DFT results

cubic InP (F-43m, #216) | PET-OMAD-S (machine-learned potential) | bulk modulus 63 GPa [observed: bulk modulus 71.1 GPa (zincblende, 300 K, derived from measured elastic constants, ultrasonic wave velocity)]